MgCaNa$_{2}$F$_{6}$ (P2$_{1}$/c) / DFT-r2SCAN / volume 12.6 Å³/atom
C$_{9}$H$_{16}$N$_{3}$O$_{2}$P (P2$_{1}$) / r2SCAN+rVV10 shifted to the HSE06 gap / refractive index at long wavelengths 1.70 / electronic permittivity 2.90 / refractive index at 589 nm 1.73 / birefringence at long wavelengths 0.049 / birefringence at 589 nm 0.054 / Abbe number 42